Computed values

At the r2SCAN+SOC level, FeAl6Ge2 (space group P-62m) shows an iron orbital moment m_orb for S ∥ c of 0.014 Bohr magnetons and a Fe orbital moment for magnetization along the a axis of 0.022 Bohr magnetons.
According to r2SCAN, Y4MgRu2Zn (space group R-3m) has a position of the reflectivity dip of 420 nm and a minimum reflectance of the dip of 43 %.